Calculated properties

DFT-HSE06 predicts that K2BaMo2O8 (R-3m) (+2% uniaxial strain along [1-100]) has a calculated bandgap of 5.98 eV. DFT-HSE06 gives Ga5N2As3 (R3m) a volume per atom of 18.0 Å3/atom. revTPSS gives MgCdSTe (#156) a volume per atom of 29.4 Å3/atom. DFT-r2SCAN gives Fe5Ge (#65) an E_form of -0.03 eV atom⁻¹.